With PBE0-D3(BJ)/SMD//B3LYP-D4, we obtain for the aqueous cleavage of the Si-N bond of Si(NHSiH3)2(NH2)-NH2 (a cluster model of silicon nitride) by H2PO4⁻ (3 further explicit waters, etchant at 1 mol/L, associative path) (remark: this method missed its lab check; the change with temperature is unreliable; ωB97M-V's Si-N barriers are far below those from measured etch rates) a log10 of the per-bond transition state theory rate in s⁻¹ at 80 °C in 1 M etchant of 6.7 and a log10 of the per-bond transition state theory rate in s⁻¹ at 160 °C in 1 M etchant of 6.0. With LC-ωPBE-D3(BJ)/SMD//B3LYP-D4, we obtain for HF2⁻-induced splitting of the B–O bond in the borosilicate glass model B(OH)2-OSi(OH)3 under aqueous conditions (2 further explicit waters, etchant at 1 mol/L, associative path) (remark: this method missed its lab check; the change with temperature is unreliable) a log10 of the per-bond transition state theory rate in s⁻¹ at 80 °C in 1 M etchant of 3.8. With ωB97M-V/C-PCM//B3LYP-D4, we obtain for the wet-etch step in which aqueous H3PO4 breaks the In-O bond of In(OH)2(H2O)-OSn(OH)3 (cluster model of an IGZO- or ITO-type oxide of In, Ga, Zn or Sn) (3 further explicit waters, etchant at 1 mol/L, a path on which the metal first binds the new group) (remark: this method missed its lab check; the change with temperature is unreliable; the metal has fewer neighbors than in many solids, so may react far more easily than its film; the metal may hold too few waters; ωB97M-V's barriers on metals are below measured ones; forms with a further bridge, which can be much lower, were left out) a log10 of the per-bond transition state theory rate in s⁻¹ at 80 °C in 1 M etchant of 8.8 and a log10 of the per-bond transition state theory rate in s⁻¹ at 160 °C in 1 M etchant of 9.5. Calculations on the aqueous cleavage of the Si-Cl bond of Si(SiH3)3-Cl (a cluster model of silicon after a halogen's etch) by water (helped by F⁻) (3 further explicit waters, etchant at 1 mol/L, direct path with no adduct) with PBE0-D3(BJ)/SMD//B3LYP-D4 (remark: this method missed its lab check; the change with temperature is unreliable; another of the molecules may react from a side branch more easily; rough, as its top isn't a saddle) yield a log10 of the per-bond transition state theory rate in s⁻¹ at 80 °C in 1 M etchant of 5.0. With PBE0-D3(BJ)/SMD//B3LYP-D4, we obtain for the aqueous cleavage of the Si-O bond of SiF3-OSn(OH)3 (a cluster model of a silicate of Sn) by HF2⁻ (3 further explicit waters, etchant at 1 mol/L, associative path) (remark: this method missed its lab check; the change with temperature is unreliable; another path, with a much lower barrier, may be taken instead; the metal has fewer neighbors than in many solids, so may react far more easily than its film; the metal may hold too few waters; forms with a further bridge, which can be much lower, were left out) a log10 of the per-bond transition state theory rate in s⁻¹ at 80 °C in 1 M etchant of 9.1. With PBE0-D3(BJ)/SMD//B3LYP-D4, we obtain for the aqueous cleavage of the Si-Si bond of Si(OH)3-SiH2PH2 (a cluster model of phosphorus-doped silicon) by HF (3 further explicit waters, etchant at 1 mol/L, associative path) (remark: this method missed its lab check; the change with temperature is unreliable) a log10 of the per-bond transition state theory rate in s⁻¹ at 80 °C in 1 M etchant of 0.5. Calculations on the aqueous reaction Si(OH)3-NHSiH3 + HF2⁻ (Si–N scission, SiN_x cluster model) (6 further explicit waters, etchant at 1 mol/L, associative path) with ωB97M-V/C-PCM//B3LYP-D4 (remark: this method missed its lab check; the change with temperature is unreliable; ωB97M-V's Si-N barriers are far below those from measured etch rates) yield a log10 of the per-bond transition state theory rate in s⁻¹ at 80 °C in 1 M etchant of 2.4. With LC-ωPBE-D3(BJ)/SMD//B3LYP-D4, we obtain for the aqueous cleavage of the Ge-Ge bond of GeH(GeH3)2-GeH3 (a cluster model of germanium) by water (helped by NH3) (3 further explicit waters, etchant at 1 mol/L, direct path with no adduct) (remark: this method missed its lab check; the change with temperature is unreliable; ωB97M-V's barriers for Ge and SiGe are far above those from measured etch rates) a log10 of the per-bond transition state theory rate in s⁻¹ at 80 °C in 1 M etchant of -10.5. With PBE0-D3(BJ)/SMD//B3LYP-D4, we obtain for the reaction of H3PO4 with Si(OH)F2–OSiH3 (model compound for SiO2) that cleaves the Si–O linkage in aqueous solution (1 further explicit water, etchant at 1 mol/L, associative path) (remark: this method missed its lab check; the change with temperature is unreliable) a log10 of the per-bond transition state theory rate in s⁻¹ at 80 °C in 1 M etchant of 3.2 and a log10 of the per-bond transition state theory rate in s⁻¹ at 160 °C in 1 M etchant of 3.2. With PBE0-D3(BJ)/SMD//B3LYP-D4, we obtain for the aqueous cleavage of the Ge-O bond of GeH2(SiH3)-OH (a cluster model of SiGe) by water (3 further explicit waters, in pure water, associative path) (remark: this method missed its lab check; the change with temperature is unreliable) a log10 of the per-bond transition state theory rate in s⁻¹ at 80 °C in pure H2O of -3.0 and a log10 of the per-bond transition state theory rate in s⁻¹ at 160 °C in pure H2O of -1.4. Calculations on the aqueous reaction SiF3-NHSi(NH2)3 + HF + H3O⁺ (Si–N cleavage, silicon nitride cluster model) (3 further explicit waters, etchant at 1 mol/L, its parts already together, associative path) with r2SCAN-D4/SMD//B3LYP-D4 (remark: this method missed its lab check; the change with temperature is unreliable; ωB97M-V's Si-N barriers are far below those from measured etch rates) yield a log₁₀(k_TST/s⁻¹) per bond (80 °C, [preassociated etchant] = 1 M) of 8.0. With ωB97M-V/C-PCM//B3LYP-D4, we obtain for acetic acid-induced Zr–O scission in Zr(OH)3-OZr(OH)3 (a cluster mimicking ZrO2) in aqueous medium (3 further explicit waters, etchant at 1 mol/L, a path on which the metal first binds the new group) (remark: this method missed its lab check; the change with temperature is unreliable; the metal has fewer neighbors than in many solids, so may react far more easily than its film; the metal may hold too few waters; ωB97M-V's barriers on metals are below measured ones; forms with a further bridge, which can be much lower, were left out) a log10 of the per-bond transition state theory rate in s⁻¹ at 80 °C in 1 M etchant of 3.8. With r2SCAN-D4/SMD//B3LYP-D4, we obtain for the aqueous cleavage of the In-O bond of In(OH)2(H2O)-OZn(OH)(H2O)2 (a cluster model of an oxide of In, Ga, Zn or Sn, such as IGZO or ITO) by oxalic acid (3 further explicit waters, etchant at 1 mol/L, a path on which the metal first binds the new group) (remark: this method missed its lab check; the change with temperature is unreliable; the metal has fewer neighbors than in many solids, so may react far more easily than its film; the metal may hold too few waters; ωB97M-V's barriers on metals are below measured ones; forms with a further bridge, which can be much lower, were left out) a log10 of the per-bond transition state theory rate in s⁻¹ at 80 °C in 1 M etchant of 6.4. With ωB97M-V/C-PCM//B3LYP-D4, we obtain for Si-O bond cleavage in SiF3-OH by H3PO4 in aqueous solution (3 further explicit waters, etchant at 1 mol/L, associative path) (remark: this method missed its lab check; the change with temperature is unreliable; rough, as its top isn't a saddle) a log10 of the per-bond transition state theory rate in s⁻¹ at 80 °C in 1 M etchant of 5.4 and a log10 of the per-bond transition state theory rate in s⁻¹ at 160 °C in 1 M etchant of 5.0. With r2SCAN-D4/SMD//B3LYP-D4, we obtain for the aqueous oxidation of the Si-As bond of SiH2(OH)-AsH2 (a cluster model of arsenic-doped silicon) by H2O2 with F⁻ (3 further explicit waters, etchant at 1 mol/L, its parts already together, multistep oxidation) (remark: this method missed its lab check; the change with temperature is unreliable) a log₁₀(k_TST/s⁻¹) per bond (80 °C, [preassociated etchant] = 1 M) of 5.7. With ωB97M-V/C-PCM//B3LYP-D4, we obtain for Si-Si scission by OH⁻(aq) (Si model cluster: SiF3-SiH2OH) (3 further explicit waters, etchant at 1 mol/L, associative path) (remark: this method missed its lab check; the change with temperature is unreliable) a log10 of the per-bond transition state theory rate in s⁻¹ at 80 °C in 1 M etchant of -0.8. With ωB97M-V/C-PCM//B3LYP-D4, we obtain for the aqueous cleavage of the Si-O bond of Si(OSi(OH)3)(OH)2-OSi(OH)3 (a cluster model of SiO2) by water (helped by H3PO4) (3 further explicit waters, etchant at 1 mol/L, associative path) (remark: this method missed its lab check; the change with temperature is unreliable) a log10 of the per-bond transition state theory rate in s⁻¹ at 80 °C in 1 M etchant of -0.9 and a log10 of the per-bond transition state theory rate in s⁻¹ at 160 °C in 1 M etchant of -0.8. Calculations on the aqueous oxidation of the Si-As bond of SiF3-AsH2 (a cluster model of arsenic-doped silicon) by HO2⁻ (3 further explicit waters, etchant at 1 mol/L, multistep oxidation) with PBE0-D3(BJ)/SMD//B3LYP-D4 (remark: this method missed its lab check; the change with temperature is unreliable) yield a log10 of the per-bond transition state theory rate in s⁻¹ at 80 °C in 1 M etchant of 7.9. Calculations on Ti-N scission by HBr at an oxidized Ti nitride surface (aqueous, cluster model Ti(OH)3-NHTi(OH)3) (3 further explicit waters, etchant at 1 mol/L, its parts already together, a path on which the metal first binds the new group) with PBE0-D3(BJ)/SMD//B3LYP-D4 (remark: this method missed its lab check; the change with temperature is unreliable; rough, as its top isn't a saddle; the metal has fewer neighbors than in many solids, so may react far more easily than its film; the metal may hold too few waters; ωB97M-V's barriers on metals are below measured ones; forms with a further bridge, which can be much lower, were left out) yield a log₁₀(k_TST/s⁻¹) per bond (80 °C, [preassociated etchant] = 1 M) of 9.0. With ωB97M-V/C-PCM//B3LYP-D4, we obtain for aqueous-phase Ge–O bond scission in the cluster model Ge(GeH3)3–OGeH3 of native GeOx, etchant HCl (3 further explicit waters, etchant at 1 mol/L, its parts already together, associative path) (remark: this method missed its lab check; the change with temperature is unreliable; rough, as its top isn't a saddle) a log₁₀(k_TST/s⁻¹) per bond (80 °C, [preassociated etchant] = 1 M) of 6.8. Calculations on the aqueous cleavage of the Zn-Se bond of Zn(OH)(H2O)2-SeH (a cluster model of ZnSe) by HF (3 further explicit waters, etchant at 1 mol/L, a path on which the metal first binds the new group) with ωB97M-V/C-PCM//B3LYP-D4 (remark: this method missed its lab check; the change with temperature is unreliable; the metal has fewer neighbors than in many solids, so may react far more easily than its film; the metal may hold too few waters; ωB97M-V's barriers on metals are below measured ones) yield a log10 of the per-bond transition state theory rate in s⁻¹ at 80 °C in 1 M etchant of 3.3. With r2SCAN-D4/SMD//B3LYP-D4, we obtain for F⁻-assisted H2O2 oxidation of the Ge–H bond in GeH3-H in water (3 further explicit waters, etchant at 1 mol/L, its parts already together, one-step oxidation) (remark: this method missed its lab check; the change with temperature is unreliable; another saddle is lower in this method; ωB97M-V's barriers for Ge and SiGe are far above those from measured etch rates) a log₁₀(k_TST/s⁻¹) per bond (80 °C, [preassociated etchant] = 1 M) of -7.3. Calculations on Si-Si scission by OH⁻(aq) (Si model cluster: Si(SiH3)F2-SiH3) (4 further explicit waters, etchant at 1 mol/L, associative path) with PBE0-D3(BJ)/SMD//B3LYP-D4 (remark: this method missed its lab check; the change with temperature is unreliable) yield a log10 of the per-bond transition state theory rate in s⁻¹ at 80 °C in 1 M etchant of 6.7. With LC-ωPBE-D3(BJ)/SMD//B3LYP-D4, we obtain for the aqueous cleavage of the Si-O bond of Si(CH=CH2)(CH3)2-OSiH3 (a cluster model of a silylated oxide or low-k film) by acid hydrolysis with H3O⁺ (3 further explicit waters, etchant at 1 mol/L, direct path with no adduct) (remark: this method missed its lab check; the change with temperature is unreliable; probably too high, as the hydronium must stay beside the bond) a log10 of the per-bond transition state theory rate in s⁻¹ at 80 °C in 1 M etchant of -2.1 and a log10 of the per-bond transition state theory rate in s⁻¹ at 160 °C in 1 M etchant of -0.7. Calculations on the aqueous cleavage of the Si-Si bond of SiH2(SiH3)-SiH3 (a cluster model of silicon) by HF2⁻ (6 further explicit waters, etchant at 1 mol/L, associative path) with ωB97M-V/C-PCM//B3LYP-D4 (remark: this method missed its lab check; the change with temperature is unreliable; rough, as its top isn't a saddle) yield a log10 of the per-bond transition state theory rate in s⁻¹ at 80 °C in 1 M etchant of -5.0. Calculations on the cleavage of the Hf–O bond by aqueous HF2⁻ in the Hf(OH)3-OHf(OH)3 cluster model of HfO2 (no further explicit waters, etchant at 1 mol/L, a path on which the metal first binds the new group) with ωB97M-V/C-PCM//B3LYP-D4 (remark: this method missed its lab check; the change with temperature is unreliable; a lower path may exist; the metal has fewer neighbors than in many solids, so may react far more easily than its film; the metal may hold too few waters; with so few waters the barrier may be far off; ωB97M-V's barriers on metals are below measured ones; forms with a further bridge, which can be much lower, were left out) yield a log10 of the per-bond transition state theory rate in s⁻¹ at 80 °C in 1 M etchant of 1.3. With r2SCAN-D4/SMD//B3LYP-D4, we obtain for the aqueous cleavage of the Ga-O bond of Ga(OH)F(H2O)-OGa(OH)2(H2O) (a cluster model of Ga2O3) by HF with H3O⁺ (3 further explicit waters, etchant at 1 mol/L, its parts already together, a path on which the metal first binds the new group) (remark: this method missed its lab check; the change with temperature is unreliable; the metal has fewer neighbors than in many solids, so may react far more easily than its film; the metal may hold too few waters; ωB97M-V's barriers on metals are below measured ones; forms with a further bridge, which can be much lower, were left out) a log₁₀(k_TST/s⁻¹) per bond (80 °C, [preassociated etchant] = 1 M) of 8.2. With ωB97M-V/C-PCM//B3LYP-D4, we obtain for oxidation of the Si-Si bond of cluster-model silicon, SiH3-SiH3, by the HO2⁻ ion in water (no further explicit waters, etchant at 1 mol/L, multistep oxidation) (remark: this method missed its lab check; the change with temperature is unreliable; with so few waters the barrier may be far off) a log10 of the per-bond transition state theory rate in s⁻¹ at 80 °C in 1 M etchant of 7.1. With LC-ωPBE-D3(BJ)/SMD//B3LYP-D4, we obtain for the aqueous cleavage of the Si-O bond of Si(CH2Cl)(CH3)2-OSiH3 (a cluster model of a silylated oxide or low-k film) by water (3 further explicit waters, in pure water, associative path) (remark: this method missed its lab check; the change with temperature is unreliable) a log10 of the per-bond transition state theory rate in s⁻¹ at 80 °C in pure H2O of -8.9 and a log10 of the per-bond transition state theory rate in s⁻¹ at 160 °C in pure H2O of -6.6. Calculations on the joint attack of HF and H3O⁺ on Si(OH)3-OTi(OH)3 (a cluster representing titanium silicate) that breaks the Si–O bond in water (3 further explicit waters, etchant at 1 mol/L, its parts already together, associative path) with PBE0-D3(BJ)/SMD//B3LYP-D4 (remark: this method missed its lab check; the change with temperature is unreliable; the metal has fewer neighbors than in many solids, so may react far more easily than its film; the metal may hold too few waters; forms with a further bridge, which can be much lower, were left out) yield a log₁₀(k_TST/s⁻¹) per bond (80 °C, [preassociated etchant] = 1 M) of 7.4. Calculations on F⁻ attack on a Hf(OH)3-OHf(OH)3 cluster representing HfO2 with Hf–O bond rupture in aqueous medium (6 further explicit waters, etchant at 1 mol/L, a path on which the metal first binds the new group) with LC-ωPBE-D3(BJ)/SMD//B3LYP-D4 (remark: this method missed its lab check; the change with temperature is unreliable; the metal has fewer neighbors than in many solids, so may react far more easily than its film; the metal may hold too few waters; ωB97M-V's barriers on metals are below measured ones; forms with a further bridge, which can be much lower, were left out) yield a log10 of the per-bond transition state theory rate in s⁻¹ at 80 °C in 1 M etchant of 5.2. With r2SCAN-D4/SMD//B3LYP-D4, we obtain for the aqueous cleavage of the Ge-Ge bond of GeH-Ge at a corner of a ten-atom cage cut from germanium and capped with H, as on a (111) face (a cluster model of germanium) by HF (3 further explicit waters, etchant at 1 mol/L, dissociative path) (remark: this method missed its lab check; the change with temperature is unreliable; ωB97M-V's barriers for Ge and SiGe are far above those from measured etch rates) a log10 of the per-bond transition state theory rate in s⁻¹ at 80 °C in 1 M etchant of -13.3.